Within r2SCAN+rVV10, W-site Rh in 2H-WS2 is found to have a Bader charge of the Rh atom in charge state 0 of 0.36 e, a Bader charge of the Rh atom in charge state -1 of 0.33 e and a Bader charge of the Rh atom in charge state -2 of 0.33 e.